DFT results

An O atom (bonded to 1 In and 2 Ga; 2.51 Å from the defect) at interstitial H (charge -1; as H on metal; nearest metals Ga at 1.8 Å, In at 2.1 Å, In at 2.4 Å, In at 3.3 Å and Ga at 3.5 Å) in amorphous In-Ga oxide (In:Ga = 1:2) was studied in r2SCAN (remark: such values missed their lab check; a learned potential made the glass; usually not the lowest form at this charge; includes a lasting rearrangement of the glass), where its C_Q(¹⁷O) equals 5.44 MHz and its quadrupolar asymmetry parameter ηQ equals 0.37.
An O atom (bonded to 3 Ga; 2.64 Å from the defect) at an O vacancy holding one H (charge +1; as H on metal; the missing O was bonded to 1 Ga and 2 Zn; nearest metals Ga at 1.7 Å, Zn at 1.9 Å, Zn at 3.3 Å, Zn at 3.3 Å and Ga at 3.3 Å) in Ga-Zn-O in the amorphous phase (Ga:Zn at. ratio 1:2) was studied in HSE06 on r2SCAN geometries (remark: such values missed their lab check; a learned potential made the glass), where its C_Q(¹⁷O) equals 6.14 MHz.
Within HSE06 on r2SCAN geometries, an O atom (bonded to 2 Ga and 1 Zn; 2.70 Å from the defect) at an O vacancy (charge 0; the missing O was bonded to 2 Ga and 1 Zn; nearest metals Zn at 1.4 Å, Ga at 1.7 Å, Ga at 3.0 Å, Ga at 3.1 Å and Ga at 3.4 Å) in Ga-Zn-O in the amorphous phase (Ga:Zn at. ratio 1:1) (remark: such values missed their lab check; a learned potential made the glass) is found to have a C_Q(¹⁷O) of 4.65 MHz.
An O atom (bonded to 2 Ga and 2 Zn; to 2 Ga and 1 Zn without the defect; 2.35 Å from the defect) at an O vacancy with one H 2.4 Å away (charge -1; as H on metal; the missing O was bonded to 3 Ga; the metals nearest to the vacant site are Ga at 1.4 Å, Zn at 2.0 Å, Ga at 2.3 Å, Zn at 3.0 Å and Ga at 3.2 Å) in amorphous In-Ga-Zn-O (In:Ga:Zn = 1:2:1) was studied in LAK on r2SCAN geometries (remark: such values missed their lab check; a learned potential made the glass; metals trap two of the electrons, and in HSE06 such forms are almost never as stable as charge +1), where its C_Q(¹⁷O) equals -3.70 MHz.